Computed values

r2SCAN+U predicts that monoclinic Fe₂Mo₃O₁₂ [P2₁/c] has a modulus of rigidity of 27 GPa and a Young's modulus (Y) of 56 GPa.